DFT results

* NaLaZr₂O₆ in I4̄2m, (001) biaxial strain, ε∥ = +2%, ε⊥ = 0: DFT-PBE energy relative to the unstrained structure 10.34 meV/atom, half-trace of the in-plane stress tensor (compression negative) 6.019 GPa
* BaPb₂Zr₃O₉ in Amm2, +3% axial strain along [100] at fixed cross-section: DFT-PBEsol energy relative to the unstrained structure 9.812 meV/atom, uniaxial stress (tension positive) 7.285 GPa
* In₂AlAsSb₂ in P3m1, ε_biax = +2% in the (0001) plane: DFT-PBEsol energy relative to the unstrained structure 7.590 meV/atom, half-trace of the in-plane stress tensor (compression negative) 1.915 GPa
* Ni₄SiGe₃ in Pmn2₁, +3% uniaxial strain parallel to [001]: DFT-r2SCAN (remark: doubtful) energy relative to the unstrained structure 3.726 meV/atom
* HfZrO4 in Pmmn, +1% biaxial strain in the (001) plane: DFT-PBEsol energy relative to the unstrained structure 3.691 meV/atom, half-trace of the in-plane stress tensor (compression negative) 5.735 GPa
* HfZrSn₄S₁₂, nanosheet, uniaxial Δa/a0 = +4%, with a the shortest lattice vector: MACE-MPA-0 (machine-learned potential) energy relative to the unstrained structure 11.98 meV/atom, σ2D (uniaxial, tensile positive) 2.309 N/m
* rosiaite (PbSb₂O₆), ε_biax = +1.6% in the (101̄0) plane: PET-OMat-S (machine-learned potential) energy relative to the unstrained structure 3.592 meV/atom, half-trace of the in-plane stress tensor (compression negative) 2.326 GPa
* 6H-ZnS in P6₃mc, ε_biax = +1.6% in the (0001) plane: PET-OMat-S (machine-learned potential) energy relative to the unstrained structure 4.682 meV/atom, half-trace of the in-plane stress tensor (compression negative) 2.265 GPa